Simulation summary

According to HSEsol, CsAlTeS (#9) has a calculated electronic band gap of 3.72 eV. According to r2SCAN+U+rVV10, RuMoBr₆ (#25) has a density ρ of 5.01 g/cm³ and an energy relative to competing phases of 31 meV/atom. At the PBE level, Ta₃B₂As₂ (#187) shows a modulus of rigidity of 130.3 GPa and a Young's modulus of 325 GPa. Measurements on YNbO4 (C2/c) find a density of 5.52 g/cm³. At the r2SCAN+rVV10 level, fergusonite YNbO₄ shows a density ρ of 5.58 g/cm³, an energy relative to competing phases of -118 meV/atom and a cohesive energy of 7.27 eV per atom.